Calculated properties

PBE gives tetragonal La₂CoO₄ [I4/mmm] (remark: doubtful) a spin polarization near the Fermi level of -61.92 %.

LDA gives Heusler TiCo₂Sn [Fm-3m] (4.5 GPa) (remark: doubtful: the average over energy may be far from the value at the Fermi level itself, and can even change the other way) a spin polarization near the Fermi level of -6.54 %.

PBEsol gives Fe₅ZnO₈ [F-43m] a spin polarization near the Fermi level of -26.64 % and a maximum local spin moment of 3.688 μ_B.

PBEsol gives HfNb₂TiO₈ [Cmm2] (+4.5% biaxial strain in (010), no Poisson relaxation) a spin polarization near the Fermi level of 62.57 %, a maximum local spin moment of 0.780 μ_B, a strain energy of 72.39 meV/atom and a mean biaxial stress (tension positive) of 19.39 GPa.

PBE predicts that CsCl-type GdRh (4 GPa) has a spin polarization near the Fermi level of -5.42 % and a maximum local spin moment of 6.805 μ_B.

PBEsol gives Rb₂CrF₆ [Fm-3m] (+3% biaxial strain in (001), no Poisson relaxation) a spin polarization near the Fermi level of 100 %, a maximum local spin moment of 1.886 μ_B, a strain energy of 1.920 meV/atom and a mean biaxial stress (tension positive) of 1.081 GPa.

r2SCAN gives Ca2TiVO6 [P4/mmm] (at 1.5 GPa) a spin polarization near the Fermi level of 99.52 %.

PBEsol predicts that TiNbCo₆ [P-6m2] has a spin polarization near the Fermi level of -53.34 %.

vdW-DF-cx gives ReWS3Se [P3m1] (remark: doubtful) a spin polarization near the Fermi level of -16.93 %.

vdW-DF gives TiVO₄ [Imm2] (remark: doubtful: differences from other cells or methods may come from unequal k-meshes, smearings or other settings) a spin polarization near the Fermi level of 97.79 %.

WC gives L12 PtNi₃ [Pm-3m] (keeping the PtCu₃ lattice) a spin polarization near the Fermi level of -71.61 % and a maximum local spin moment of 0.776 μ_B.

RPBE gives Sr₂ZrRuO₆ [P4/mmm] (2 GPa) a spin polarization near the Fermi level of -51.54 %.